Calculated properties

1. tin replacing silicon at site 4 (surrounded by 1 Ti and 4 Si) in atomic plane 2 of sample 2 of an amorphous Ti0.62Si0.38 contact on silicon: PET-MAD (a learned potential, unrelaxed) impurity segregation energy from the bulk -0.44 eV
2. As for Si in plane 2 (site 1, with 4 Si as neighbours) at a contact of amorphous Ti0.50Si0.50 on Si, sample 15: r2SCAN (VASP, relaxed, force limit: 0.01) impurity segregation energy from the bulk -0.413 eV, electron SBH shift -0.274 eV, volume expansion caused by the dopant 2.41 Å3
3. selenium dopant replacing germanium at site 6 of plane 1, next to 3 Ti, 3 Ge and 2 Si atoms, in an amorphous Ti0.50(Si,Ge)0.50 contact to Si0.5Ge0.5 (wide sample 3): r2SCAN (VASP, unrelaxed) impurity segregation energy from the bulk -1.80 eV, electron SBH shift -0.126 eV
4. a-Ti0.50(Si,Ge)0.50/Si0.5Ge0.5 interface model 4 with Sb_Ge in plane 4 (site 3, first shell of 1 Ge and 3 Si): PET-MAD (a learned potential, unrelaxed) impurity segregation energy from the bulk 0.0463 eV